[r2SCAN+rVV10] trigonal FrTl3Br8 in #164: mean Bader basin volume (Fr) = 47.7 Å³, mean Bader basin volume (Tl) = 27.3 Å³, mean Bader basin volume (Br) = 43.7 Å³
[r2SCAN+rVV10] monoclinic C14H8Mn2N2O10 in #14: mean Bader basin volume (N) = 13.1 Å³, mean Bader basin volume (H) = 4.0 Å³, mean Bader basin volume (Mn) = 10.1 Å³, mean Bader basin volume (C) = 8.6 Å³, mean Bader basin volume (O) = 15.7 Å³